{"compound": "Hf6InPb", "space_group": "P-6m2", "method": "WC", "mean density of states in a window of roughly ±0.4 eV centred on EF [states/eV per atom]": 0.818}
{"compound": "La2Rh3ZnP4", "space_group": "P-4m2", "system": "neutral Rh vacancy (5-fold site), 30-atom cell", "method": "HSEsol", "mean density of states in a window of roughly ±0.4 eV centred on EF [states/eV per atom]": 0.259}
{"compound": "Zr4NbN4", "space_group": "I4/m", "system": "neutral zirconium interstitial, 36-atom host supercell", "method": "DFT (PBEsol)", "mean density of states in a window of roughly ±0.4 eV centred on EF [states/eV per atom]": 0.373}
{"compound": "NbTi2C3", "space_group": "P-3m1", "system": "neutral vacancy on the titanium sublattice, 24-atom host supercell", "method": "OFR2", "mean density of states in a window of roughly ±0.4 eV centred on EF [states/eV per atom]": 0.303}
{"compound": "Zr4V2C3N3", "space_group": "P3m1", "system": "molybdenum incorporated on the vanadium sublattice (next to 6 N), 1 in every 6 substituted", "method": "OFR2", "mean density of states in a window of roughly ±0.4 eV centred on EF [states/eV per atom]": 0.367, "spin polarisation near the Fermi level [%]": 26.17, "net μ_spin per cell [μB]": 2.802, "highest spin magnetic moment among all atomic sites [μB]": 1.653}
{"compound": "Ca2Pt2Sn", "space_group": "C2/m", "system": "germanium incorporated on the tin sublattice, 1 in every 6 substituted", "method": "rev-vdW-DF2", "mean density of states in a window of roughly ±0.4 eV centred on EF [states/eV per atom]": 0.458}
{"compound": "Ag9Cu3Sn4", "space_group": "Pm", "system": "antimony incorporated on the tin sublattice (site 4 of 4), 1 in every 8 substituted", "method": "HSE06 hybrid DFT", "mean density of states in a window of roughly ±0.4 eV centred on EF [states/eV per atom]": 0.237}
{"compound": "Fe7Co2", "space_group": "P-3m1", "system": "aluminum incorporated on the iron sublattice (next to 4 Co and 4 Fe), 1 in every 28 substituted", "method": "r2SCAN meta-GGA", "mean density of states in a window of roughly ±0.4 eV centred on EF [states/eV per atom]": 0.497, "spin polarisation near the Fermi level [%]": -42.57, "net μ_spin per cell [μB]": 85.43, "highest spin magnetic moment among all atomic sites [μB]": 2.902}
{"compound": "CaRh2", "space_group": "Fd-3m", "method": "vdW-DF", "mean density of states in a window of roughly ±0.4 eV centred on EF [states/eV per atom]": 1.075}
{"compound": "Ta3W3Mo2", "space_group": "Amm2", "system": "neutral vacancy on the tantalum sublattice (next to 2 Mo, 2 Ta and 4 W), 32-atom host supercell", "method": "DFT (PBEsol)", "mean density of states in a window of roughly ±0.4 eV centred on EF [states/eV per atom]": 0.640}
{"compound": "SrPdP", "space_group": "P-6m2", "method": "DFT-LDA", "remark": "doubtful", "mean density of states in a window of roughly ±0.4 eV centred on EF [states/eV per atom]": 0.474}
{"compound": "ω-Ti", "system": "substitutional lanthanum dopant (14-fold site), x_La = 11.1%", "method": "DFT-LDA", "mean density of states in a window of roughly ±0.4 eV centred on EF [states/eV per atom]": 1.346}
{"compound": "IrIn6", "space_group": "P4/mmm", "system": "Ge substituting for In (site 1 of 3), 1 in 24", "method": "r2SCAN meta-GGA", "mean density of states in a window of roughly ±0.4 eV centred on EF [states/eV per atom]": 0.392}
{"compound": "LaCu4Ga6", "space_group": "P-6m2", "method": "HSE06 hybrid DFT", "mean density of states in a window of roughly ±0.4 eV centred on EF [states/eV per atom]": 0.275}
{"compound": "Y3Ni8Ga", "space_group": "Cm", "system": "neutral gallium antisite on the yttrium site (next to 1 Ga, 12 Ni and 3 Y), 36-atom host supercell", "method": "r²SCAN+SOC", "mean density of states in a window of roughly ±0.4 eV centred on EF [states/eV per atom]": 0.767}
{"compound": "Ta2NbMoSe8", "space_group": "Imm2", "system": "phosphorus incorporated on the selenium sublattice (site 4 of 4), 1 in every 16 substituted", "method": "r²SCAN+D3(BJ)", "remark": "doubtful: the cells may differ in a second way, such as a distortion that only some of them made, so their differences needn't come from the stated change", "mean density of states in a window of roughly ±0.4 eV centred on EF [states/eV per atom]": 0.502}
{"compound": "Zr4ZnInC2", "space_group": "P-6m2", "system": "Cd substituting for Zn, 1 in 4", "method": "DFT (PBEsol)", "mean density of states in a window of roughly ±0.4 eV centred on EF [states/eV per atom]": 0.554}
{"compound": "Zr2Co3Al", "space_group": "P63/mmc", "system": "Pt substituting for Co, 16.7% Pt", "method": "optB88-vdW", "remark": "doubtful: the average over energy may be far from the value at the Fermi level itself, and can even change the other way", "mean density of states in a window of roughly ±0.4 eV centred on EF [states/eV per atom]": 0.957}
{"compound": "Ti5In3", "space_group": "Cmmm", "method": "optB88-vdW", "mean density of states in a window of roughly ±0.4 eV centred on EF [states/eV per atom]": 1.263}
{"compound": "IrRhZnIn", "space_group": "P-43m", "method": "r²SCAN+SOC", "remark": "doubtful", "mean density of states in a window of roughly ±0.4 eV centred on EF [states/eV per atom]": 0.336}
{"compound": "Heusler MnCo2Si", "space_group": "Fm-3m", "system": "indium incorporated on the cobalt sublattice, x_In = 6.25%", "method": "r2SCAN meta-GGA", "mean density of states in a window of roughly ±0.4 eV centred on EF [states/eV per atom]": 0.286, "spin polarisation near the Fermi level [%]": 47.53, "net μ_spin per cell [μB]": 43.98, "highest spin magnetic moment among all atomic sites [μB]": 3.341}
{"compound": "HfMo23Ge8", "space_group": "I-4m2", "method": "MS-PBEl", "mean density of states in a window of roughly ±0.4 eV centred on EF [states/eV per atom]": 0.483}
{"compound": "PtPdIn", "space_group": "C2/m", "system": "neutral platinum antisite on the palladium site, 36-atom host supercell", "method": "DFT (PBEsol)", "mean density of states in a window of roughly ±0.4 eV centred on EF [states/eV per atom]": 0.372}
{"compound": "BaMg4In8", "space_group": "C2/m", "system": "neutral vacancy on the magnesium sublattice, 26-atom host supercell", "method": "r²SCAN+SOC", "mean density of states in a window of roughly ±0.4 eV centred on EF [states/eV per atom]": 0.405}
{"compound": "Ni8Si", "space_group": "I4/mmm", "method": "DFT (PBEsol)", "mean density of states in a window of roughly ±0.4 eV centred on EF [states/eV per atom]": 1.359, "spin polarisation near the Fermi level [%]": -27.24, "highest spin magnetic moment among all atomic sites [μB]": 0.312}
{"compound": "Ta2Co3Al3", "space_group": "P-4m2", "method": "N12", "mean density of states in a window of roughly ±0.4 eV centred on EF [states/eV per atom]": 1.042, "spin polarisation near the Fermi level [%]": -2.85, "highest spin magnetic moment among all atomic sites [μB]": 0.391}
{"compound": "Ti6CN", "space_group": "P-31c", "method": "HSEsol", "mean density of states in a window of roughly ±0.4 eV centred on EF [states/eV per atom]": 0.552}
{"compound": "Hf2Cu2Ga", "space_group": "P4/mbm", "system": "Li substituting for Ga, 1 in 6", "method": "DFT (PBEsol)", "mean density of states in a window of roughly ±0.4 eV centred on EF [states/eV per atom]": 0.679}
{"compound": "Mg4ScSe5", "space_group": "I4/mmm", "method": "DFT (PBEsol)", "mean density of states in a window of roughly ±0.4 eV centred on EF [states/eV per atom]": 0.232}
{"compound": "RuRh5Al6", "space_group": "Immm", "method": "vdW-DF3-opt1", "mean density of states in a window of roughly ±0.4 eV centred on EF [states/eV per atom]": 0.177}
{"compound": "Hf3Zr2TaN6", "space_group": "P3m1", "system": "carbon incorporated on the nitrogen sublattice (site 5 of 6), 1 in every 24 substituted", "method": "DFT (PBEsol)", "mean density of states in a window of roughly ±0.4 eV centred on EF [states/eV per atom]": 0.270}
{"compound": "Sn3Te2S2", "space_group": "P-1", "method": "HSE06 hybrid DFT", "mean density of states in a window of roughly ±0.4 eV centred on EF [states/eV per atom]": 0.311}